Calculated properties

compound & symmetry & method & result \\
\hline
Sb2 Si1 Ta4 & I4/mcm, No. 140 & DFT-r2SCAN & field gradient Vzz (Sb) 6.83 ×10²¹ V/m²; field gradient's asymmetry (Sb) 0.03; quadrupole coupling size (Sb) 89.7 MHz; highest NQR line (Sb) 26.9 MHz \\
Cr1 F5 Zn1 & C2/c, No. 15 & r2SCAN+U & hole mass (at 3° from c) 6.5 m_e; hole mass (at 3° from the normal to the bc plane) 11 m_e; hole mass (along b) 16 m_e \\
As1 Ba1 Ca2 Sb1 & P4mm, No. 99 & r2SCAN+rVV10 & elastic constant (C11) 55.2 GPa; elastic constant (C12) 11.9 GPa; elastic constant (C13) 22.4 GPa; elastic constant (C33) 31.1 GPa; elastic constant (C44) 4.8 GPa; elastic constant (C66) 19.8 GPa \\
Cl9 Cu2 K3 Np1 & C2/m, No. 12 & r2SCAN+rVV10 & net moment 0.0 μB per atom \\
In3 La3 Zn2 & Cmcm, No. 63 & DFT-r2SCAN & unscreened plasma energy of free electrons 1.68 eV; least unscreened plasma energy over polarisations 1.50 eV; lowest plasmon 11.82 eV; plasmonic quality −ε1/ε2 at 633 nm 0.01; sunlight absorbed by an opaque piece 44 %; daylight through a 10 nm film 22 % \\
C13H18ClNO & P-1, No. 2 & DFT-HSE06 & calculated band gap 4.7 eV \\
Cu1 Ir5 Sc6 & Immm, No. 71 & DFT-r2SCAN & reflectance (450 nm) 32 %; reflectance (550 nm) 50 %; reflectance (633 nm) 60 %; reflectance (650 nm) 62 % \\
Cd(SeH)Br & C2/m & r2SCAN+rVV10 shifted to the HSE06 gap & refractive index at long wavelengths 1.99; electronic permittivity 3.97; refractive index at 589 nm 2.07; birefringence at long wavelengths 0.096; birefringence at 589 nm 0.146; Abbe number 16 \\
Au7 Sr2 Zn1 & P-4m2, No. 115 & DFT-r2SCAN & field gradient Vzz (Sr) 4.39 ×10²¹ V/m²; field gradient's asymmetry (Sr) 0.09; quadrupole coupling size (Sr) 32.4 MHz; highest NQR line (Sr) 5.40 MHz; field gradient Vzz (Zn) 0.95 ×10²¹ V/m²; field gradient's asymmetry (Zn) 0.00 \\
Co1 Ti4 Zr1 & C2/m, No. 12 & DFT-r2SCAN & energy of formation -0.1 eV per atom \\
Ca2TiTaN4 & P2/m & DFT-r2SCAN & mean Bader charge (Ca) 1.38 e; mean Bader charge (Ti) 1.98 e; mean Bader charge (Ta) 2.45 e; mean Bader charge (N) -1.80 e \\
TaNbPd2 & P4/mmm & DFT-r2SCAN & energy of formation -0.3 eV per atom \\
Nb1 Ru1 Ti4 & C2/m, No. 12 & DFT-r2SCAN & mean Bader basin volume (Ti) 12.5 Å³; mean Bader basin volume (Nb) 22.0 Å³; mean Bader basin volume (Ru) 25.7 Å³ \\
Cs3 F9 Ga2 & P6_3/mmc, No. 194 & DFT-r2SCAN & mean electron mass 0.54 electron masses \\
Ga6 Mg5 Zn1 & Immm, No. 71 & DFT-r2SCAN & nearest neighbours (Mg–Ga) 2.85 Å; nearest neighbours (Mg–Zn) 2.88 Å \\
Y2Ni2Si & C2/c & DFT-r2SCAN & elastic constant (C44) 37.4 GPa; elastic constant (C55) 46.7 GPa; elastic constant (C66) 42.8 GPa; elastic constant (C15) -9.0 GPa; elastic constant (C25) 4.5 GPa; elastic constant (C35) -19.0 GPa \\
F5 Fe3 O1 & Pmn2_1, No. 31 & r2SCAN+U & distance to the next valence band of its spin 0.21 eV \\
Ga2 Mg1 Zn4 & P-1, No. 2 & DFT-r2SCAN & mean Bader charge (Mg) 1.55 e; mean Bader charge (Zn) -0.08 e; mean Bader charge (Ga) -0.61 e \\
Ni1 Sc1 Zn4 & Pmma, No. 51 & DFT-r2SCAN & interband ε2 (0.5 eV) 103; interband ε2 (0.75 eV) 57; interband ε2 (1 eV) 39; interband ε2 (1.25 eV) 26; interband ε2 (1.5 eV) 18; interband ε2 (2 eV) 17 \\
C19H10BrCl3O & P-1, No. 2 & r2SCAN+rVV10 shifted to the HSE06 gap & refractive index at 589 nm (at 44° from a) 1.76; refractive index at 589 nm (at 45° from c) 1.94; refractive index at 589 nm (at 31° from b) 2.21 \\
Ag3 S4 Sb1 & I-42m, No. 121 & DFT-r2SCAN & electron density of states mass 0.12 m_e; effective density of conduction states at 300 K 1.1e+18 per cm³; distance to the next conduction band 2.12 eV; hole mass 0.90 m_e; hole density of states mass 2.4 m_e; effective density of valence states at 300 K 9.1e+19 per cm³ \\
Cl4 Eu1 Ra1 & P4/mmm, No. 123 & DFT-HSE06 & calculated least direct gap 3.55 eV; calculated band gap with spin-orbit coupling 3.21 eV \\
Hf5 In1 Rh6 & Immm, No. 71 & DFT-r2SCAN & reflectance (450 nm) 37 %; reflectance (550 nm) 40 %; reflectance (633 nm) 46 %; reflectance (650 nm) 47 % \\
Mg4 Zn3 & P6/mmm, No. 191 & DFT-r2SCAN & electrons per atom (filled shells, Zn 3d) 10; band centre from the Fermi level (filled shells, Zn 3d) -7.83 eV \\